C2 In1 V1 in R3m, (11-20) face, slab thickness = 6.8 Å
functional: revPBE
theoretical smallest direct gap: 0.418 eV

Cd3 S1 Se1 Te1 in P3m1, (11-20) face, slab thickness = 8.7 Å
functional: PBE
electron affinity: 4.10 eV

Fe2Co2PtNi in Amm2, (010) surface, 3.6 Å film
functional: r²SCAN
net moment: 1.90 μB/atom

S6 Sn2 Ti1 in C2/m
functional: PET-OMat-S+D3(BJ) (machine-learned potential)
energy of formation: -0.78 eV/atom

CsRbH4P2O8 in Pm
functional: AM05
remark: doubtful: it includes the strain energy of another functional's geometry
energy of mixing from RbH2PO4 and CsH2PO4 in the P21/m structure: 1.481 meV/atom

Al1 C2 Cd1 Ti4 in P-6m2, neutral C antisite on the Al site, 32-atom supercell, elemental reference states
functional: PBE
defect formation energy: 3.36 eV

Na2ZnHfO4 in C2/m, (010) surface, 7.8 Å film
functional: PBEsol
surface energy: 1.54 J/m2

InSe in R3m, sheet, 2 layers
functional: LDA
cleavage energy: 0.17 J/m2